With HSE06 on r2SCAN+rVV10 geometries, we obtain for Sr:HfO2 in the antipolar Pbca phase, 6.25 cation% Sr, with compensating V_O on 3.12% of O sites (lattice-matched to the polar phase's (001) plane under 0% biaxial strain, own minimum-energy orientation, cation disorder from a single Hf30Sr2O62 SQS) (remark: not checked against measurements) a top of the occupied states relative to that of the polar orthorhombic Pca2_1 film, anion-aligned of -0.09 eV and a conduction-band offset relative to the polar Pca21 film (anion-aligned) of 0.50 eV.
With HSE06 on r2SCAN+rVV10 geometries, we obtain for Be:ZrO2 in the antipolar Pbca phase, 3.12 cation% Be, with compensating V_O on 1.56% of O sites (lattice-matched to the polar phase's (111) plane under -2% biaxial strain, own minimum-energy orientation, cation disorder from a single Zr31BeO63 SQS) (remark: not checked against measurements) a top of the occupied states relative to that of the polar orthorhombic Pca2_1 film, anion-aligned of 0.01 eV and a conduction-band offset relative to the polar Pca21 film (anion-aligned) of 0.23 eV.